When the spinel Fe2ZnO4(210) surface is calculated with DFT-r2SCAN, the E_surf is 1.36 J/m2.
When the Bi3SbS6(10-1) surface (P21/m, monoclinic) is calculated with DFT-r2SCAN, the E_surf is 0.21 J/m2.
We ran DFT-r2SCAN on the (331) surface of Hf2Ga2Al (Fdd2) and found that its E_surf is 1.86 J/m2.
When the (110) face of MgV47N24 (magnesium vanadium nitride) (Cm, monoclinic) is calculated with DFT-r2SCAN, the E_surf is 2.87 J/m2.
We ran DFT-r2SCAN on the (111) face of BaSnS3 (barium tin sulfide) (Pnma, orthorhombic) and found that its E_surf is 0.44 J/m2.
We ran r²SCAN+rVV10 on the (100) face of Ba3BiO (barium bismuth oxide) (Pm-3m, cubic) and found that its E_surf is 0.47 J/m2.
When the (01-1) face of SrLa17Sc6O36 (strontium lanthanum scandium oxide) (P1, triclinic) is calculated with DFT-r2SCAN, the E_surf is 1.05 J/m2.
When the (0001) face of Mg2In2Se5 (magnesium indium selenide) (P-3m1, trigonal) is calculated with r²SCAN+rVV10, the E_surf is 0.13 J/m2.
When the (100) face of TiZn intermetallic (Fd-3m, cubic) is calculated with DFT-r2SCAN, the E_surf is 1.77 J/m2.
We ran DFT-r2SCAN on the ordered Ga0.5Al0.5O(110) surface (Ima2, orthorhombic) and found that its E_surf is 0.51 J/m2.
We ran DFT-r2SCAN on the (30-31) face of ScPd6Si4 (scandium palladium silicide) (P-6m2, hexagonal) and found that its E_surf is 1.45 J/m2.
When the BiSbTe2S(11-20) surface (R3m, rhombohedral) is calculated with r²SCAN+rVV10, the E_surf is 0.49 J/m2.
We ran DFT-r2SCAN on the (001) face of Ti4VSi3 (titanium vanadium silicide) (I4/mcm, tetragonal) and found that its E_surf is 2.24 J/m2.
When the (130) face of Ga5Pb intermetallic (Cmmm, orthorhombic) is calculated with DFT-r2SCAN (remark: perhaps lowered by a distortion), the E_surf is 0.15 J/m2.
We ran DFT-r2SCAN on the (001) face of Mg2Zr intermetallic (C2/m, monoclinic) and found that its E_surf is 0.90 J/m2.
When the (101) face of YMoN2 (yttrium molybdenum nitride) (C2/m, monoclinic) is calculated with DFT-r2SCAN, the E_surf is 1.06 J/m2.
When the (111) face of SnSi23 (tin silicide) (Pm-3n, cubic) is calculated with DFT-r2SCAN, the E_surf is 0.95 J/m2.
When the (013) face of La2S3 (lanthanum sulfide) (Pnma, orthorhombic) is calculated with DFT-r2SCAN, the E_surf is 0.64 J/m2.
When the (111) surface of Cd2Ir2O7 (Fd-3m) is calculated with r²SCAN+rVV10, the E_surf is 1.56 J/m2.
We ran DFT-r2SCAN on the (111) surface of TaBe12 (I4/mmm) and found that its E_surf is 2.51 J/m2.
We ran r²SCAN+rVV10 on the ZnCd2Se2S(100) surface (Cmc21, orthorhombic) and found that its E_surf is 0.48 J/m2.
We ran DFT-r2SCAN on the (102) face of ZrMoSi (zirconium molybdenum silicide) (Pnma, orthorhombic) and found that its E_surf is 2.56 J/m2.
We ran DFT-r2SCAN on the NaLaC2O6(010) surface (Pmc21, orthorhombic) and found that its E_surf is 0.77 J/m2.
When the (101) face of Bi16O25 (bismuth oxide) (I-42m, tetragonal) is calculated with DFT-r2SCAN, the E_surf is 0.26 J/m2.
In experiments on ZrO2 (amorphous), the mean surface energy is 0.7 J/m² (surface enthalpy, derived from experimental data). We ran r²SCAN+rVV10 on the (210) face of ZrO2 (zirconium oxide) (Pca21, orthorhombic) and found that its E_surf is 1.69 J/m2.
We ran optB88-vdW on the (001) surface of TaIrTe4 (Pmn21) and found that its E_surf is 0.20 J/m2.
We ran DFT-r2SCAN on the (10-2) face of AgPtO2 (silver platinum oxide) (P2/m, monoclinic) (remark: may be polar) and found that its E_surf is 1.01 J/m2.
We ran DFT-r2SCAN on the Sn2InNi2Co2Sc(112) surface (P-4m2, tetragonal) and found that its E_surf is 0.98 J/m2.
We ran DFT-r2SCAN on the (21-1) surface of Fe5Sn (C2/m) and found that its E_surf is 1.84 J/m2.
We ran DFT-r2SCAN on the (1-11) surface of Ca32Ti7TaN32 (P1) and found that its E_surf is 1.13 J/m2.
When the (131) surface of PdIn3 (Cmcm) is calculated with DFT-r2SCAN, the E_surf is 0.63 J/m2.
We ran r²SCAN+rVV10 on the ordered GaSb0.25P0.75(100) surface (Amm2, orthorhombic) and found that its E_surf is 0.82 J/m2.